| compound | system | method | remark | emission width at 0 K (hole capture at charge -1) [eV] |
|---|---|---|---|---|
| monoclinic hafnium(IV) oxide | Se atom occupying an O lattice site, O site, CN = 3 (Hf), d_avg = 2.08 Å, M = 0 μB (q = 0), 1 μB (q = -1) | HSE06 hybrid DFT | the host also self-traps holes; such values missed their lab check | 0.50 |